First-principles data

[DFT (r2SCAN)] ZrCoGe in P4/nmm: magnetic moment = 0.29 μB per atom
[r²SCAN+rVV10] YSCl in Pmmn: magnetic moment = 0.00 μB per atom
[DFT (r2SCAN)] U₂B₃C₂ in Cmmm: magnetic moment = 0.00 μB per atom
[r²SCAN+rVV10] bismuth orthoborate (BiBO₃) in Pna2₁: magnetic moment = 0.00 μB per atom